Relaxed structures from a DFT study of these cases:
- the reaction Zr* + F* + CF3COOH(g) → Zr(CF3COO)* + HF(g) at a top Zr atom (originally bonded to 6 F; already out on the surface, 6.4 Å from its lattice site) on fluorinated monoclinic ZrO2(-111), with 18.0 F per nm²
- the reaction Zr(CF3COO)* + 3 F* → Zr vacancy + ZrF3(CF3COO)(g) at a top Zr atom (originally bonded to 6 F; already out on the surface, 6.4 Å from its lattice site) on fluorinated monoclinic ZrO2(-111), with 18.0 F per nm²
- the reaction Zr* + 4 F* → Zr vacancy + ZrF4(g) at a top Zr atom (originally bonded to 6 F; already out on the surface, 6.4 Å from its lattice site) on fluorinated monoclinic ZrO2(-111), with 18.0 F per nm²
- the reaction Zr* + 4 F* + CF3COOH(g) → Zr vacancy + ZrF3(CF3COO)(g) + HF(g) at a top Zr atom (originally bonded to 6 F; already out on the surface, 6.4 Å from its lattice site) on fluorinated monoclinic ZrO2(-111), with 18.0 F per nm²
- a top Zr atom (originally bonded to 6 F; already out on the surface, 6.4 Å from its lattice site) carrying 1 CF3COO (the surface has 1 F fewer) on fluorinated monoclinic ZrO2(-111), with 18.0 F per nm²

They can include metastable forms and reference structures, such as a clean host or a free molecule. Learned potentials proposed many of the starting structures, and made any amorphous part.

A slab (C2F50O50Zr36), relaxed in r2SCAN+rVV10 with the first 48 atoms held:
138
Lattice="11.9703 0 0 -4.9808 11.1149 0 0 0 30" pbc="T T F"
F 9.416 1.998 6.005
F 3.769 5.708 6.004
F -1.879 9.416 6
F 6.556 1.361 6.582
F 0.907 5.067 6.582
F 7.224 8.771 6.582
F 2.499 2.951 6.812
F 8.819 6.657 6.812
F 3.168 10.36 6.813
F -0.054 2.424 6.918
F 6.268 6.127 6.92
F 0.618 9.832 6.919
F 1.662 0.015 7.116
F 7.983 3.722 7.116
F 2.332 7.427 7.116
F 10.669 0.321 7.457
F 5.018 4.027 7.457
F -0.633 7.733 7.457
Zr 9.733 2.516 7.792
Zr 4.082 6.221 7.793
Zr -1.568 9.925 7.79
O 4.276 0.652 7.855
O -1.375 4.358 7.854
O 4.945 8.062 7.856
Zr 6.382 0.217 8.083
Zr 0.73 3.923 8.081
Zr 7.05 7.628 8.082
Zr 3.832 2.529 8.253
Zr -1.818 6.235 8.253
Zr 4.502 9.94 8.254
F 8.421 0.907 8.529
F 2.77 4.612 8.528
F -2.88 8.319 8.529
Zr 0.496 0.382 8.725
Zr 6.815 4.087 8.724
Zr 1.165 7.793 8.724
F 1.828 2.098 8.913
F 8.149 5.802 8.914
F 2.499 9.507 8.915
O 5.924 2.207 8.965
O 0.273 5.912 8.964
O 6.593 9.617 8.966
O -0.662 2.122 9.224
O 5.658 5.827 9.225
O 0.008 9.533 9.225
O 8.57 3.279 9.473
O 2.92 6.984 9.473
O -2.73 10.69 9.473
O 3.863 2.991 10.213
O -1.796 6.682 10.196
O 4.531 10.387 10.203
O 1.022 3.951 10.55
O 7.326 7.653 10.532
O 6.69 0.268 10.564
O 0.228 0.304 10.843
O 6.558 3.993 10.809
O 0.89 7.698 10.835
Zr -0.11 5.742 11.148
O 4.249 0.45 11.203
Zr 5.557 2.031 11.171
O 4.891 7.856 11.204
Zr 6.203 9.429 11.167
Zr -0.271 2.379 11.337
O -1.415 4.181 11.304
Zr 0.396 9.791 11.324
Zr 6.028 6.061 11.38
Zr 8.598 3.567 11.527
Zr 2.965 7.268 11.503
Zr -2.683 10.961 11.511
O 9.738 1.767 11.557
O -1.562 9.152 11.594
O 4.082 5.428 11.655
Zr -2.875 7.588 11.748
Zr 8.475 0.17 11.769
Zr 2.809 3.827 11.789
O 8.105 5.64 12.047
O 2.442 9.302 12.028
O 1.791 1.893 12.072
O 7.351 2.022 12.448
O 1.678 5.681 12.404
O -3.976 9.389 12.379
O 4.425 2.726 12.734
O -1.193 6.625 12.684
O 5.133 10.263 12.726
F 6.142 4.406 13.309
O -0.061 2.909 13.372
O 6.169 6.803 13.374
O 0.481 10.214 13.381
O 2.673 0.037 13.602
O 3.3 7.482 13.623
O 8.877 3.821 13.727
O 8.043 -0.001 13.856
O -3.228 7.454 13.941
F 0.139 0.201 13.986
O 2.513 3.752 14.003
F 0.756 7.615 14.011
Zr 7.733 5.603 14.141
Zr 2.171 9.254 14.145
Zr 1.588 1.808 14.183
O 9.954 1.69 14.377
F -0.039 5.245 14.457
Zr 2.111 5.794 14.54
Zr -3.574 9.542 14.625
Zr 7.945 2.037 14.657
Zr 4.674 3.53 14.705
Zr -1.236 7.17 14.681
F 6.3 8.999 14.695
F 5.853 1.489 14.81
Zr 5.108 10.891 14.783
O 4.119 5.447 14.941
O -1.538 9.119 14.937
Zr -1.245 3.517 14.988
Zr 4.956 7.292 15.073
Zr -0.641 10.929 15.052
F 3.464 1.81 15.178
F 6.836 3.703 15.372
F -2.396 5.536 15.386
F 3.935 9.249 15.389
F 0.335 2.296 15.744
F 1.826 0.109 15.801
F 6.714 6.232 15.765
F 2.424 7.355 15.833
F 1.12 9.87 15.76
F 8.431 0.668 16.106
F 9.109 3.097 16.185
F -3.735 8.609 16.287
O 1.591 4.862 16.392
F -0.318 7.026 16.374
F 6.124 10.916 16.398
F 4.62 3.371 16.599
F 4.33 0.057 16.921
O -0.529 4.323 16.884
F 4.98 7.533 16.944
C 0.599 4.774 17.167
C 0.836 5.215 18.631
F 1.673 6.242 18.677
F -0.306 5.546 19.219
F 1.379 4.179 19.286

A slab (C2F50O50Zr36), relaxed in r2SCAN+rVV10 with the first 48 atoms held:
138
Lattice="11.9703 0 0 -4.9808 11.1149 0 0 0 30" pbc="T T F"
F 9.416 1.998 6.005
F 3.769 5.708 6.004
F -1.879 9.416 6
F 6.556 1.361 6.582
F 0.907 5.067 6.582
F 7.224 8.771 6.582
F 2.499 2.951 6.812
F 8.819 6.657 6.812
F 3.168 10.36 6.813
F -0.054 2.424 6.918
F 6.268 6.127 6.92
F 0.618 9.832 6.919
F 1.662 0.015 7.116
F 7.983 3.722 7.116
F 2.332 7.427 7.116
F 10.669 0.321 7.457
F 5.018 4.027 7.457
F -0.633 7.733 7.457
Zr 9.733 2.516 7.792
Zr 4.082 6.221 7.793
Zr -1.568 9.925 7.79
O 4.276 0.652 7.855
O -1.375 4.358 7.854
O 4.945 8.062 7.856
Zr 6.382 0.217 8.083
Zr 0.73 3.923 8.081
Zr 7.05 7.628 8.082
Zr 3.832 2.529 8.253
Zr -1.818 6.235 8.253
Zr 4.502 9.94 8.254
F 8.421 0.907 8.529
F 2.77 4.612 8.528
F -2.88 8.319 8.529
Zr 0.496 0.382 8.725
Zr 6.815 4.087 8.724
Zr 1.165 7.793 8.724
F 1.828 2.098 8.913
F 8.149 5.802 8.914
F 2.499 9.507 8.915
O 5.924 2.207 8.965
O 0.273 5.912 8.964
O 6.593 9.617 8.966
O -0.662 2.122 9.224
O 5.658 5.827 9.225
O 0.008 9.533 9.225
O 8.57 3.279 9.473
O 2.92 6.984 9.473
O -2.73 10.69 9.473
O 3.827 2.906 10.221
O -1.807 6.626 10.212
O 4.506 10.396 10.185
O 6.63 0.232 10.519
O 7.296 7.613 10.463
O 1.022 3.927 10.58
O 0.226 0.309 10.839
O 6.553 4.009 10.827
O 0.9 7.704 10.831
Zr 6.212 9.409 11.088
Zr 5.547 2.037 11.165
Zr -0.111 5.736 11.168
Zr 6.021 6.064 11.317
O 4.902 7.868 11.312
Zr 0.367 9.77 11.299
Zr -0.244 2.349 11.402
O -1.383 4.165 11.358
O -1.601 9.119 11.398
O 4.257 0.456 11.472
Zr 8.622 3.534 11.53
O 4.032 5.455 11.518
Zr 2.951 7.252 11.513
O 9.766 1.74 11.611
Zr -2.732 10.922 11.585
Zr 8.425 0.189 11.741
Zr -2.87 7.607 11.733
Zr 2.801 3.855 11.783
O 8.104 5.621 12.027
O 2.469 9.326 12.042
O 1.769 1.845 12.216
O 7.359 1.976 12.313
O -4.068 9.31 12.264
O 1.651 5.717 12.409
O 4.592 3.088 12.687
O -1.119 6.74 12.733
O 5.141 10.329 12.659
O 6.042 6.347 13.391
O 0.387 9.775 13.393
O -0.219 2.788 13.511
O -2.361 10.49 13.598
O 8.979 3.798 13.682
O 3.274 7.433 13.683
F 0.171 0.223 13.893
O 2.395 3.743 13.874
O -3.233 7.467 13.915
O 3.088 11.097 13.91
F 3.528 1.427 14.112
F 6.55 3.795 14.099
Zr 7.778 5.551 14.08
Zr 2.21 9.212 14.136
F 5.791 1.199 14.314
Zr 1.477 1.928 14.414
F 6.232 8.695 14.361
F -0.148 5.151 14.508
Zr 2.141 5.687 14.625
F 0.848 7.459 14.572
Zr 5.175 10.79 14.581
Zr 4.492 3.222 14.742
Zr -1.261 7.114 14.747
Zr -3.718 9.443 14.794
O 9.78 1.576 14.921
Zr 7.665 1.958 14.884
Zr -0.714 10.692 14.93
O 4.161 5.178 14.993
Zr -1.447 3.485 15.077
Zr 4.949 7.084 15.189
F 9.456 5.576 15.402
O -1.589 8.938 15.391
F 4.008 9.264 15.4
F 1.912 0.193 15.742
F 6.702 5.943 15.77
F 1.125 9.795 15.755
F 0.184 2.375 15.93
F 2.906 2.672 15.973
F 2.96 7.082 16.037
F 6.54 10.409 16.018
F 5.941 2.831 16.118
F 8.583 3.372 16.116
F 1.6 4.927 16.293
F 8.128 8.329 16.348
F 7.677 0.804 16.386
F 4.45 0.55 16.559
O -0.602 6.575 16.727
F 5.361 7.689 16.925
O -0.989 4.375 17.006
C -0.611 5.502 17.387
C -0.135 5.634 18.853
F 0.989 6.344 18.907
F 0.07 4.445 19.402
F -1.084 6.276 19.547

A slab (C2F50O50Zr36), relaxed in r2SCAN+rVV10 with the first 48 atoms held:
138
Lattice="11.9703 0 0 -4.9808 11.1149 0 0 0 30" pbc="T T F"
F 9.416 1.998 6.005
F 3.769 5.708 6.004
F -1.879 9.416 6
F 6.556 1.361 6.582
F 0.907 5.067 6.582
F 7.224 8.771 6.582
F 2.499 2.951 6.812
F 8.819 6.657 6.812
F 3.168 10.36 6.813
F -0.054 2.424 6.918
F 6.268 6.127 6.92
F 0.618 9.832 6.919
F 1.662 0.015 7.116
F 7.983 3.722 7.116
F 2.332 7.427 7.116
F 10.669 0.321 7.457
F 5.018 4.027 7.457
F -0.633 7.733 7.457
Zr 9.733 2.516 7.792
Zr 4.082 6.221 7.793
Zr -1.568 9.925 7.79
O 4.276 0.652 7.855
O -1.375 4.358 7.854
O 4.945 8.062 7.856
Zr 6.382 0.217 8.083
Zr 0.73 3.923 8.081
Zr 7.05 7.628 8.082
Zr 3.832 2.529 8.253
Zr -1.818 6.235 8.253
Zr 4.502 9.94 8.254
F 8.421 0.907 8.529
F 2.77 4.612 8.528
F -2.88 8.319 8.529
Zr 0.496 0.382 8.725
Zr 6.815 4.087 8.724
Zr 1.165 7.793 8.724
F 1.828 2.098 8.913
F 8.149 5.802 8.914
F 2.499 9.507 8.915
O 5.924 2.207 8.965
O 0.273 5.912 8.964
O 6.593 9.617 8.966
O -0.662 2.122 9.224
O 5.658 5.827 9.225
O 0.008 9.533 9.225
O 8.57 3.279 9.473
O 2.92 6.984 9.473
O -2.73 10.69 9.473
O 3.852 2.976 10.202
O -1.78 6.704 10.194
O 4.525 10.397 10.201
O 6.666 0.229 10.525
O 1.025 3.945 10.528
O 7.319 7.668 10.523
O 0.233 0.312 10.837
O 6.54 3.997 10.835
O 0.908 7.694 10.799
Zr 5.575 1.998 11.115
Zr -0.092 5.725 11.139
Zr 6.204 9.453 11.146
O 4.238 0.457 11.23
O -1.403 4.154 11.23
Zr -0.284 2.374 11.33
Zr 6.027 6.088 11.334
O 4.894 7.882 11.301
Zr 0.387 9.755 11.38
Zr 8.606 3.536 11.523
Zr -2.685 10.985 11.525
O 9.745 1.744 11.597
O 4.08 5.448 11.62
Zr 2.94 7.258 11.551
O -1.569 9.15 11.633
Zr -2.868 7.59 11.723
Zr 8.431 0.174 11.782
Zr 2.785 3.87 11.757
O 8.097 5.624 11.994
O 1.767 1.919 12.091
O 2.469 9.327 12.054
O 7.337 1.964 12.358
O 1.672 5.666 12.386
O -3.979 9.414 12.367
O 4.497 2.878 12.676
O -1.272 6.458 12.691
O 5.152 10.34 12.697
F 0.51 8.006 13.246
O -0.191 2.806 13.418
O 6.159 6.529 13.385
O 0.48 10.373 13.383
O 2.667 0.105 13.645
O 8.991 3.776 13.63
O 3.205 7.449 13.74
O 8.058 0.022 13.949
O 2.478 3.699 13.943
F 6.55 3.905 13.867
O -3.154 7.492 13.887
F 0.137 0.181 14.065
Zr 7.878 5.611 14.064
Zr 2.076 9.25 14.143
Zr 1.519 1.846 14.211
F 5.66 1.41 14.493
F 0.086 5.202 14.535
F 6.28 8.872 14.485
Zr 4.6 3.366 14.6
Zr -0.998 7.172 14.582
Zr -3.574 9.478 14.638
Zr 2.242 5.714 14.724
Zr 5.096 10.813 14.7
Zr 7.715 2.078 14.782
O 4.29 5.266 14.828
O 9.798 1.657 14.897
Zr -1.357 3.508 15.019
O -1.49 9.062 14.99
Zr -0.702 10.926 15.109
F -2.292 5.569 15.169
Zr 5.051 7.182 15.196
F 1.057 7.409 15.341
F 3.358 1.91 15.433
F 3.903 9.225 15.392
F 6.787 5.955 15.74
F 0.346 2.411 15.802
F 1.086 9.909 15.778
F -3.046 11.07 15.878
F 6.02 3.136 16.041
F 8.612 3.518 16.017
F 3.26 6.907 16.208
F 8.159 8.491 16.239
F 7.652 0.984 16.337
F 1.901 4.742 16.347
F 6.115 10.663 16.324
O -0.82 6.645 16.732
O -0.926 4.4 16.927
F 5.566 7.807 16.892
F 4.438 0.216 16.95
C -0.829 5.572 17.374
C -0.752 5.677 18.917
F -0.343 6.878 19.299
F 0.075 4.756 19.402
F -1.98 5.458 19.408

A slab (C2F50O50Zr36), relaxed in r2SCAN+rVV10 with the first 48 atoms held:
138
Lattice="11.9703 0 0 -4.9808 11.1149 0 0 0 30" pbc="T T F"
F 9.416 1.998 6.005
F 3.769 5.708 6.004
F -1.879 9.416 6
F 6.556 1.361 6.582
F 0.907 5.067 6.582
F 7.224 8.771 6.582
F 2.499 2.951 6.812
F 8.819 6.657 6.812
F 3.168 10.36 6.813
F -0.054 2.424 6.918
F 6.268 6.127 6.92
F 0.618 9.832 6.919
F 1.662 0.015 7.116
F 7.983 3.722 7.116
F 2.332 7.427 7.116
F 10.669 0.321 7.457
F 5.018 4.027 7.457
F -0.633 7.733 7.457
Zr 9.733 2.516 7.792
Zr 4.082 6.221 7.793
Zr -1.568 9.925 7.79
O 4.276 0.652 7.855
O -1.375 4.358 7.854
O 4.945 8.062 7.856
Zr 6.382 0.217 8.083
Zr 0.73 3.923 8.081
Zr 7.05 7.628 8.082
Zr 3.832 2.529 8.253
Zr -1.818 6.235 8.253
Zr 4.502 9.94 8.254
F 8.421 0.907 8.529
F 2.77 4.612 8.528
F -2.88 8.319 8.529
Zr 0.496 0.382 8.725
Zr 6.815 4.087 8.724
Zr 1.165 7.793 8.724
F 1.828 2.098 8.913
F 8.149 5.802 8.914
F 2.499 9.507 8.915
O 5.924 2.207 8.965
O 0.273 5.912 8.964
O 6.593 9.617 8.966
O -0.662 2.122 9.224
O 5.658 5.827 9.225
O 0.008 9.533 9.225
O 8.57 3.279 9.473
O 2.92 6.984 9.473
O -2.73 10.69 9.473
O 3.854 2.976 10.2
O -1.78 6.705 10.193
O 4.524 10.394 10.203
O 6.666 0.228 10.528
O 1.024 3.947 10.525
O 7.319 7.669 10.524
O 0.233 0.311 10.837
O 6.54 3.995 10.836
O 0.908 7.695 10.798
Zr 5.576 1.997 11.116
Zr -0.092 5.725 11.137
Zr 6.205 9.454 11.149
O 4.237 0.457 11.233
O -1.405 4.154 11.227
Zr -0.286 2.374 11.324
Zr 6.028 6.089 11.335
O 4.895 7.883 11.306
Zr 0.386 9.756 11.383
Zr 8.605 3.535 11.523
Zr -2.685 10.982 11.526
O 9.743 1.744 11.593
O 4.081 5.449 11.618
Zr 2.94 7.26 11.551
O -1.571 9.15 11.632
Zr -2.869 7.589 11.723
Zr 8.432 0.173 11.787
Zr 2.787 3.874 11.75
O 8.095 5.622 11.995
O 1.766 1.921 12.082
O 2.469 9.327 12.057
O 7.336 1.961 12.361
O 1.672 5.667 12.382
O -3.98 9.414 12.371
O 4.495 2.879 12.674
O -1.272 6.453 12.689
O 5.16 10.349 12.703
F 0.511 7.999 13.242
O -0.199 2.798 13.412
O 6.159 6.527 13.387
O 0.472 10.367 13.388
O 8.992 3.775 13.629
O 2.658 0.109 13.65
O 3.205 7.446 13.74
O 2.477 3.703 13.935
F 6.548 3.901 13.87
O -3.153 7.486 13.885
O 8.056 0.017 13.953
F 0.148 0.172 14.113
Zr 7.877 5.606 14.066
Zr 2.068 9.247 14.146
Zr 1.517 1.856 14.193
F 5.65 1.404 14.491
F 0.087 5.192 14.533
F 6.278 8.872 14.494
Zr 4.597 3.359 14.6
Zr -0.995 7.159 14.581
Zr -3.567 9.463 14.643
Zr 2.244 5.712 14.722
Zr 5.093 10.808 14.712
Zr 7.707 2.071 14.787
O 4.291 5.26 14.83
O 9.793 1.654 14.902
Zr -1.362 3.502 15.017
O -1.481 9.048 14.983
Zr -0.713 10.92 15.127
F -2.294 5.565 15.174
Zr 5.051 7.178 15.198
F 1.06 7.404 15.337
F 3.341 1.913 15.433
F 3.897 9.22 15.395
F 6.783 5.948 15.741
F 0.352 2.406 15.793
F 1.075 9.897 15.783
F -2.972 11.001 15.915
F 6.018 3.126 16.041
F 8.606 3.515 16.016
F 3.26 6.901 16.208
F 8.153 8.466 16.238
F 7.648 0.975 16.339
F 1.902 4.739 16.345
F 6.088 10.661 16.349
O -0.801 6.63 16.729
O -0.922 4.386 16.925
F 5.562 7.8 16.895
F 4.483 0.267 16.95
C -0.787 5.555 17.369
C -0.621 5.669 18.904
F 0.027 6.78 19.231
F 0.035 4.621 19.387
F -1.845 5.703 19.45

A slab (C2F50O50Zr36), relaxed in r2SCAN+rVV10 with the first 48 atoms held:
138
Lattice="11.9703 0 0 -4.9808 11.1149 0 0 0 30" pbc="T T F"
F 9.416 1.998 6.005
F 3.769 5.708 6.004
F -1.879 9.416 6
F 6.556 1.361 6.582
F 0.907 5.067 6.582
F 7.224 8.771 6.582
F 2.499 2.951 6.812
F 8.819 6.657 6.812
F 3.168 10.36 6.813
F -0.054 2.424 6.918
F 6.268 6.127 6.92
F 0.618 9.832 6.919
F 1.662 0.015 7.116
F 7.983 3.722 7.116
F 2.332 7.427 7.116
F 10.669 0.321 7.457
F 5.018 4.027 7.457
F -0.633 7.733 7.457
Zr 9.733 2.516 7.792
Zr 4.082 6.221 7.793
Zr -1.568 9.925 7.79
O 4.276 0.652 7.855
O -1.375 4.358 7.854
O 4.945 8.062 7.856
Zr 6.382 0.217 8.083
Zr 0.73 3.923 8.081
Zr 7.05 7.628 8.082
Zr 3.832 2.529 8.253
Zr -1.818 6.235 8.253
Zr 4.502 9.94 8.254
F 8.421 0.907 8.529
F 2.77 4.612 8.528
F -2.88 8.319 8.529
Zr 0.496 0.382 8.725
Zr 6.815 4.087 8.724
Zr 1.165 7.793 8.724
F 1.828 2.098 8.913
F 8.149 5.802 8.914
F 2.499 9.507 8.915
O 5.924 2.207 8.965
O 0.273 5.912 8.964
O 6.593 9.617 8.966
O -0.662 2.122 9.224
O 5.658 5.827 9.225
O 0.008 9.533 9.225
O 8.57 3.279 9.473
O 2.92 6.984 9.473
O -2.73 10.69 9.473
O 3.84 2.948 10.204
O -1.809 6.651 10.207
O 4.53 10.412 10.19
O 6.664 0.238 10.536
O 1.015 3.934 10.527
O 7.324 7.645 10.541
O 0.233 0.308 10.825
O 6.544 4.005 10.818
O 0.898 7.697 10.844
Zr 5.571 2.02 11.132
Zr -0.101 5.731 11.145
Zr 6.198 9.448 11.158
O 4.262 0.455 11.312
Zr -0.27 2.353 11.29
O -1.391 4.159 11.31
Zr 6.028 6.077 11.346
O 4.898 7.87 11.263
Zr 0.391 9.771 11.345
Zr 8.604 3.557 11.504
Zr 2.957 7.25 11.534
O -1.588 9.138 11.545
Zr -2.684 10.955 11.534
O 9.772 1.768 11.619
O 4.058 5.434 11.599
Zr 8.452 0.181 11.779
Zr 2.779 3.847 11.788
Zr -2.879 7.579 11.765
O 2.472 9.321 12.036
O 1.755 1.891 12.121
O 8.078 5.598 12.063
O 7.381 2.003 12.323
O 1.635 5.656 12.403
O -3.981 9.395 12.356
O 4.494 2.911 12.666
O -1.135 6.642 12.711
O 5.136 10.32 12.678
F -0.161 2.785 13.383
O 6.045 6.475 13.407
O 0.416 9.937 13.407
O 2.731 0.023 13.634
F 9.135 3.954 13.648
O 3.255 7.437 13.647
O 8.049 0.037 13.913
O 2.449 3.709 13.943
O -3.24 7.442 13.903
O 6.6 3.817 14.072
Zr 2.193 9.234 14.142
O 0.173 0.209 14.159
Zr 7.658 5.529 14.175
F 5.62 1.214 14.321
Zr 1.548 1.684 14.251
F 0.8 7.453 14.368
F 6.248 8.832 14.534
Zr 4.647 3.431 14.608
Zr -3.651 9.523 14.637
F -0.177 5.081 14.722
Zr 2.095 5.675 14.651
Zr -1.285 7.071 14.679
Zr 5.205 10.98 14.692
Zr 7.583 2.003 14.83
O 9.707 1.818 14.852
O 4.146 5.311 15.027
O -1.579 9.001 15.038
Zr 4.886 7.24 15.216
Zr -0.692 10.811 15.15
F 3.42 1.863 15.346
F 3.986 9.298 15.33
F 9.451 5.6 15.499
F 0.408 2.545 15.792
F 6.675 6.156 15.828
F 1.11 9.759 15.778
Zr -1.473 3.463 15.899
F -2.949 11.093 15.899
F 8.369 3.569 16.044
F 2.774 7.22 15.957
F 5.803 2.799 16.142
F 8.061 8.602 16.286
F 7.573 0.882 16.36
F 1.751 4.884 16.366
F 5.908 10.714 16.447
O -0.471 6.94 16.672
F 4.464 0.11 16.98
F 5.111 7.65 17.033
F 10.307 2.44 17.436
O -0.831 4.86 17.417
C -0.361 6.012 17.513
F 1.382 7.213 18.571
C 0.388 6.369 18.82
F 0.868 5.281 19.404
F -0.488 6.959 19.645

A slab (C2F50O50Zr36), relaxed in r2SCAN+rVV10 with the first 48 atoms held:
138
Lattice="11.9703 0 0 -4.9808 11.1149 0 0 0 30" pbc="T T F"
F 9.416 1.998 6.005
F 3.769 5.708 6.004
F -1.879 9.416 6
F 6.556 1.361 6.582
F 0.907 5.067 6.582
F 7.224 8.771 6.582
F 2.499 2.951 6.812
F 8.819 6.657 6.812
F 3.168 10.36 6.813
F -0.054 2.424 6.918
F 6.268 6.127 6.92
F 0.618 9.832 6.919
F 1.662 0.015 7.116
F 7.983 3.722 7.116
F 2.332 7.427 7.116
F 10.669 0.321 7.457
F 5.018 4.027 7.457
F -0.633 7.733 7.457
Zr 9.733 2.516 7.792
Zr 4.082 6.221 7.793
Zr -1.568 9.925 7.79
O 4.276 0.652 7.855
O -1.375 4.358 7.854
O 4.945 8.062 7.856
Zr 6.382 0.217 8.083
Zr 0.73 3.923 8.081
Zr 7.05 7.628 8.082
Zr 3.832 2.529 8.253
Zr -1.818 6.235 8.253
Zr 4.502 9.94 8.254
F 8.421 0.907 8.529
F 2.77 4.612 8.528
F -2.88 8.319 8.529
Zr 0.496 0.382 8.725
Zr 6.815 4.087 8.724
Zr 1.165 7.793 8.724
F 1.828 2.098 8.913
F 8.149 5.802 8.914
F 2.499 9.507 8.915
O 5.924 2.207 8.965
O 0.273 5.912 8.964
O 6.593 9.617 8.966
O -0.662 2.122 9.224
O 5.658 5.827 9.225
O 0.008 9.533 9.225
O 8.57 3.279 9.473
O 2.92 6.984 9.473
O -2.73 10.69 9.473
O 3.844 2.981 10.205
O -1.807 6.647 10.2
O 4.53 10.408 10.197
O 6.662 0.262 10.548
O 1.006 3.917 10.526
O 7.35 7.631 10.551
O 0.232 0.303 10.819
O 6.555 4.007 10.829
O 0.892 7.715 10.838
Zr -0.061 5.726 11.136
Zr 6.194 9.425 11.132
Zr 5.533 2.049 11.162
O 4.929 7.853 11.208
O 4.246 0.454 11.267
Zr -0.274 2.354 11.286
O -1.388 4.154 11.333
Zr 6.051 6.065 11.395
Zr 0.396 9.775 11.358
Zr 8.612 3.562 11.484
Zr -2.671 10.972 11.491
O 9.753 1.747 11.621
O 4.118 5.434 11.649
Zr 2.967 7.256 11.555
O -1.584 9.145 11.6
Zr 8.43 0.169 11.769
Zr 2.79 3.881 11.82
Zr -2.871 7.542 11.765
O 2.449 9.349 12.024
O 1.762 1.889 12.093
O 8.112 5.564 12.141
O 1.705 5.683 12.296
O -3.976 9.401 12.342
O 7.357 2.006 12.368
O 4.418 2.835 12.7
O -1.168 6.63 12.658
O 5.155 10.27 12.698
F -0.216 2.648 13.378
O 0.487 10.122 13.423
O 6.12 6.541 13.455
F 8.974 3.698 13.631
O 3.484 7.667 13.57
O -2.272 11.092 13.65
O 8.119 0.08 13.935
O -3.237 7.468 13.926
O 2.37 3.717 13.989
F 0.878 7.564 13.971
O 6.446 3.868 14.08
O 0.203 0.168 14.155
Zr 1.525 1.722 14.191
Zr 2.255 9.242 14.163
F -0.007 5.091 14.315
Zr 7.711 5.45 14.305
Zr -3.518 9.513 14.426
F 5.679 1.379 14.588
Zr 7.715 2.155 14.644
Zr -1.156 6.971 14.619
Zr 4.53 3.475 14.705
Zr 5.252 10.964 14.651
F 6.471 8.925 14.944
O 4.006 5.398 15.012
Zr 1.858 5.629 14.992
O -1.513 8.931 15.03
Zr 4.883 7.218 15.111
Zr -0.649 10.786 15.142
O 9.701 1.709 15.175
F 3.329 1.741 15.32
F -2.458 5.663 15.44
F 4.07 9.383 15.411
F 2.623 7.403 15.807
F 1.144 9.751 15.796
F 0.533 2.259 15.915
F 8.044 3.719 15.906
F 6.738 6.262 15.862
F -3.019 10.701 15.999
F 0.189 6.659 16.124
O 7.289 1.164 16.535
F 5.225 3.19 16.47
F 10.887 0.012 16.617
F 1.86 4.579 16.55
F 4.43 0.043 16.987
F 4.96 7.557 16.981
Zr 10.752 2.175 17.087
F -1.236 4.06 17.164
C 7.766 1.292 17.685
O 8.884 1.777 17.975
F -0.25 1.71 18.634
F 1.63 10.608 18.666
C 6.897 0.781 18.864
F 5.774 1.485 18.93
F 7.553 0.902 20.013
